Formula, Space group, Case, Functional, Remark, ¹⁷O isotropic hyperfine coupling constant [MHz], Uniaxial hyperfine constant b of the oxygen-17 nucleus (A∥ = a + 2b) [MHz], ¹⁷O nuclear quadrupole coupling e²Qq/h [MHz], η_Q, Local spin population from Voronoi analysis [electrons], PAW-sphere s spin population of the atom [electrons]
HfO2, Pca21, "Mg on Hf's site next to Sc on Hf's site, charge 0, spin 1/2, about C1 symmetry, nucleus: O with 2 Hf at 2.05 to 2.07 Å and 1 Sc at 2.16 Å, 2.67 Å from the atom with the most spin", hybrid DFT (HSE06), "a lower, rearranged state exists; the electron may be partly the host's own", -7.24, -8.32, 0.75, 0.06, 0.046, 0.001